compound	symmetry	case	functional	shortest As–O bond length, q = +7 [Å]	Δr(As) from the lattice site, q = +7 [Å]
B-Ta2O5	C2/c	As on O's site, on the 8f site with 2 Ta neighbours at a mean 1.92 Å	DD-RSH-CAM	1.77	2.14